{"formula": "Sn13Ni4Ca7", "sg": "P4/m, tetragonal", "case": "(110) surface plane, terminated by half a layer of Ca3Sn, with Sn beneath", "xc": "r²SCAN", "direction-averaged surface stress (tensile positive) [N/m]": 0.9}